Simulation summary

N vacancy near the interface of SiO₂ on polar GaN surfaces, at a depth of 1.3 Å in GaN, measured from interface 1 between its Ga face (0001) and SiO₂
functional: DFT-r2SCAN
remark: one site in one model; a metastable level in HSE06; the defect moves or rebonds away from this site; includes a wider rearrangement of the stack; a lower state of another sort isn't counted; its rebonding leaves an atom further out short of a bond; the same calculation in HSE06 missed its lab check
energy of the +3/+2 transition level relative to the valence-band edge of GaN: 1.46 eV